Computed values

formula & symmetry & system & functional & remark & result \\
\hline
NbS₂ & P6̄m2 & 2D sheet, 1-layer-thick film & vdW-DF-C09 & - & mean density of states in a window of roughly ±0.2 eV centred on EF 0.905 states/eV per atom \\
Sc₃Pt₂Sn₃ & P6̄2m & - & SOGGA & - & mean density of states in a window of roughly ±0.2 eV centred on EF 0.474 states/eV per atom \\
Ti5In2 & C2/m & neutral H interstitial, 28-atom cell & vdW-DF3-opt2 & - & mean density of states in a window of roughly ±0.4 eV centred on EF 1.118 states/eV per atom \\
beta-Li₃TaO₄ & C2/c & - & WC & doubtful: it includes the strain energy of another functional's geometry & ΔHf -2.7 eV per atom \\
K3WO3F3 & R3 & neutral K vacancy (site 2 of 3), 30-atom cell & vdW-DF-C09 & doubtful: the moment doesn't fit the electron count, so bands are partly filled on this k-mesh & M_tot per cell 0.877 Bohr magnetons; largest local magnetic moment (spin contribution) 0.151 Bohr magnetons \\
In6Al2Sb5PAs2 & Imm2 & - & vdW-DF3-opt2 & doubtful: it includes the strain energy of another functional's geometry & ΔHf -0.1 eV per atom \\
(001)-oriented UPb₂TeO₈ surface & P2₁/c & slab thickness = 7.9 Å & r²SCAN & - & electron affinity 4.1 eV \\
Zr₂TiNb₃N₆ & P3m1 & neutral nitrogen monovacancy (site 5 of 6), 48-atom cell, chemical potentials of the pure elements & HSE06 & doubtful: it includes the strain energy of another functional's geometry & defect formation energy 2.8 eV \\
GaAl₅ & P6̄m2 & copper-for-gallium substitution, 1 out of 4 & PBEsol & doubtful & mean density of states in a window of roughly ±0.4 eV centred on EF 0.369 states/eV per atom \\
(110)-oriented ordered YAs₀.₂Sb₀.₈ surface & I4/mmm & slab thickness = 12.1 Å & vdW-DF3-opt1 & - & theoretical energy band gap 0.0 eV \\
Ba₃Cr₂S₆ & R3̄c & lanthanum-for-barium substitution, 1 out of 12 & r²SCAN+rVV10 & not the ground state & M_tot per cell 25 Bohr magnetons; largest local magnetic moment (spin contribution) 3.553 Bohr magnetons \\
In2AlGa5Sb2As6 & Fmm2 & - & r²SCAN & - & ΔHf -0.4 eV per atom \\
(001)-oriented Ti₂Fe₃Pt₄ surface & C2/m & slab thickness = 23.0 Å & BEEF-vdW & doubtful: it includes the strain energy of another functional's geometry & surface energy σ 2.2 J m⁻² \\
(110)-oriented FeCoNi₄ surface & Pmm2 & slab thickness = 4.0 Å & HISS & - & mean density of states in a window of roughly ±0.2 eV centred on EF 0.213 states/eV per atom; largest local magnetic moment (spin contribution) 3.359 Bohr magnetons \\
(112̄0)-oriented ordered In₀.₅Al₀.₅P₀.₅Sb₀.₅ surface & P3m1 & slab thickness = 6.3 Å & HSE06 & - & theoretical energy band gap 1.2 eV \\
NbAu₂ & P6/mmm & tungsten-for-niobium substitution, 1 out of 9 & PBEsol & - & mean density of states in a window of roughly ±0.4 eV centred on EF 0.432 states/eV per atom \\
D022 NbPd₃ & - & ruthenium-for-palladium substitution (site 2 of 2), 1 out of 27 & PBEsol & - & energy of substitution 0.8 eV \\
Sc3In3TiSe8 & R-3m & - & r²SCAN & - & unit cell dimension a 7.692 Å; cell parameter along the c axis 22.77 Å \\
MgLa3AlS7 & P63 & Sb substituting for S (site 3 of 3), 1 in 14 & r²SCAN+D3(BJ) & - & M_tot per cell 1 Bohr magnetons; largest local magnetic moment (spin contribution) 0.320 Bohr magnetons \\
CaScHf₂N₄ & Imma & - & PET-MAD-S 1.6 (machine-learned potential) & - & mean atomic volume 12 Å³/atom \\
(100)-oriented YZnRhGe₂ surface & I4̄m2 & slab thickness = 4.0 Å & HSE06 & - & theoretical energy band gap 0.0 eV \\
Sr₃Al₂SnO₉ & P3̄m1 & - & PBEsol & - & bulk elastic modulus 158 GPa \\
stannite-type Cu₂CdGeTe₄ & - & lutetium-for-cadmium substitution, 1 out of 4 & HSE06 & doubtful & M_tot per cell 0.250 Bohr magnetons; largest local magnetic moment (spin contribution) 0.033 Bohr magnetons \\
Sc5MoN6 & C2/m & P substituting for N (site 2 of 2), 1 in 18 & r²SCAN & - & energy of substitution 3.5 eV \\
(010)-oriented ordered Cd₀.₈Zn₀.₂Se₀.₄Te₀.₆ surface & Imm2 & slab thickness = 4.4 Å & sX-LDA & - & theoretical minimum vertical band gap 2.217 eV \\
TaW₄S₉Te & R3m & neutral tellurium on the tungsten site (site 1 of 4), 45-atom supercell & rVV10 & - & mean density of states in a window of roughly ±0.4 eV centred on EF 0.226 states/eV per atom \\
(010)-oriented La₄CSe₃ surface & P2/c & slab thickness = 8.4 Å & MS-PBEl & - & mean density of states in a window of roughly ±0.2 eV centred on EF 0.431 states/eV per atom \\
(111)-oriented Cu₃Zn surface & Pm3̄m & slab thickness = 6.3 Å & PBEsol & - & surface energy σ 1.4 J m⁻² \\
Mn2RhGa & F-43m & - & PBEsol & not the ground state; doubtful & mean density of states in a window of roughly ±0.4 eV centred on EF 1.122 states/eV per atom; spin polarisation near the Fermi level -24.95 % \\
HfNiCuIn & P3̄m1 & tantalum-for-hafnium substitution, 1 out of 8 & r²SCAN & - & unit cell dimension a 4.307 Å; cell parameter along the c axis 7.930 Å; average of the 14 shortest interatomic distances from the doping site 2.916 Å; change in cell volume per atom -0.762 % \\
ordered CuIn₀.₅Al₀.₅O₂ & C2/m & neutral indium monovacancy, 32-atom cell, chemical potentials of the pure elements & PBEsol & - & defect formation energy 4.8 eV \\
Y₂NiAl₈ & P4/mmm & - & PBEsol & - & mean density of states in a window of roughly ±0.4 eV centred on EF 0.314 states/eV per atom \\